DFT results

Crystal  Symmetry  Method  Remark  Result
PbCo2(HPO3)3  Cm  r2SCAN+U and HSE06  -  ε∞ 3.19; phonon contribution to the static permittivity 11.8; index of refraction 1.79; linear birefringence 0.044; reflectance in the transparent region below the gap 0.080; optical polarizability 21.0 Å³ per formula unit
Ba4SrSn5O15  P4/mmm, tetragonal  r2SCAN  -  ε∞ 4.25; phonon contribution to the static permittivity 18.1; index of refraction 2.06; linear birefringence 0.001; reflectance in the transparent region below the gap 0.120; optical polarizability 43.3 Å³ per formula unit
TiAuGa  F-43m, cubic  r2SCAN  -  ε∞ 22.3; phonon contribution to the static permittivity 3.65; index of refraction 4.72; linear birefringence 0.000; reflectance in the transparent region below the gap 0.423; optical polarizability 11.6 Å³ per formula unit
KNdGeS4  P21, monoclinic  r2SCAN and r2SCAN+rVV10  -  ε∞ 4.57; phonon contribution to the static permittivity 4.92; index of refraction 2.14; linear birefringence 0.285; reflectance in the transparent region below the gap 0.132; optical polarizability 23.4 Å³ per formula unit
BaLaCrO4  I4mm, tetragonal  HSE06  -  ε∞ 4.54; index of refraction 2.13; linear birefringence 0.053; reflectance in the transparent region below the gap 0.130; optical polarizability 12.8 Å³ per formula unit
Ba2SnS4  P21/c, monoclinic  r2SCAN and r2SCAN+rVV10  -  ε∞ 4.96; phonon contribution to the static permittivity 7.53; index of refraction 2.23; linear birefringence 0.041; reflectance in the transparent region below the gap 0.144; optical polarizability 27.3 Å³ per formula unit
K2NHS2O6 (dipotassium imidodisulfonate)  C2/c, monoclinic  HSE06  -  ε∞ 2.27; index of refraction 1.51; linear birefringence 0.033; reflectance in the transparent region below the gap 0.041; optical polarizability 11.8 Å³ per formula unit
Ba5Ir2O10  C2221, orthorhombic  HSE06  -  ε∞ 5.07; index of refraction 2.25; linear birefringence 0.343; reflectance in the transparent region below the gap 0.148; optical polarizability 38.1 Å³ per formula unit
La2HfO5  Cmcm, orthorhombic  HSE06  -  ε∞ 3.55; index of refraction 1.88; linear birefringence 0.041; reflectance in the transparent region below the gap 0.094; optical polarizability 15.4 Å³ per formula unit
Ba2GaNbO6  Fm-3m, cubic  HSE06  -  ε∞ 4.48; index of refraction 2.12; linear birefringence 0.000; reflectance in the transparent region below the gap 0.128; optical polarizability 16.8 Å³ per formula unit
GeSi7O16  P3121  HSE06  -  ε∞ 2.40; index of refraction 1.55; linear birefringence 0.009; reflectance in the transparent region below the gap 0.046; optical polarizability 23.2 Å³ per formula unit
BiGaO3  Pmc21, orthorhombic  HSE06  -  ε∞ 4.90; index of refraction 2.21; linear birefringence 0.185; reflectance in the transparent region below the gap 0.143; optical polarizability 8.68 Å³ per formula unit
Sn2O(C4O4)·H2O  C2/m, monoclinic  r2SCAN and r2SCAN+rVV10  -  ε∞ 4.18; phonon contribution to the static permittivity 10.7; index of refraction 2.05; linear birefringence 0.336; reflectance in the transparent region below the gap 0.118; optical polarizability 21.1 Å³ per formula unit
BaSeF6  R-3m, rhombohedral  r2SCAN  has imaginary modes  ε∞ 2.59; index of refraction 1.61; linear birefringence 0.017; reflectance in the transparent region below the gap 0.054; optical polarizability 10.2 Å³ per formula unit; highest infrared-active longitudinal optical mode frequency 561 cm^-1
CsVMo2O8  P-3m1, trigonal  r2SCAN+U and HSE06  has imaginary modes  ε∞ 3.20; phonon contribution to the static permittivity 3.60; index of refraction 1.79; linear birefringence 0.121; reflectance in the transparent region below the gap 0.080; optical polarizability 23.0 Å³ per formula unit
Cs2Mg(SCN)4·2H2O  C2/c, monoclinic  r2SCAN and r2SCAN+rVV10  -  ε∞ 2.88; phonon contribution to the static permittivity 2.65; index of refraction 1.70; linear birefringence 0.175; reflectance in the transparent region below the gap 0.067; optical polarizability 33.0 Å³ per formula unit